Calculated properties

low-density a-InGaZnO4 (ρ = 4.75 g/cm³), O atom (bonded to 1 In, 1 Ga and 1 Zn; 2.83 Å from the defect) at interstitial H (charge -1; as H on metal; nearest metals In at 1.7 Å, In at 3.0 Å, Ga at 3.2 Å, In at 3.3 Å and Zn at 3.6 Å) by LAK on r2SCAN geometries (remark: such values missed their lab check; a learned potential made the glass; usually not the lowest form at this charge) => electric quadrupole coupling constant C_Q of the O-17 nucleus 5.55 MHz